Computed values

Calculations on the clean NiAl(110) surface with an adsorbed Ta_3 cluster (energetically best arrangement flat on the substrate) with r2SCAN+rVV10 yield a d_min(Ta-Ta) in the cluster of 2.56 Å, a nearest-neighbour distance to surface Ni of 2.46 Å, a net Bader charge of the cluster of 0.12 e, a μ_spin(cluster), Hirshfeld of 1.0 μ_B and an energy to detach the cluster from the support with its shape held frozen (positive if bound) of 9.98 eV. Calculations on Ta4 cluster on Rh(111) (energetically best arrangement flat on the substrate) with PBEsol yield a d_min(Ta-Ta) in the cluster of 2.71 Å, a nearest-neighbour distance to surface Rh of 2.32 Å, a net Bader charge of the cluster of 3.17 e, a μ_spin(cluster), Hirshfeld of 0.0 μ_B and an energy to detach the cluster from the support with its shape held frozen (positive if bound) of 22.80 eV.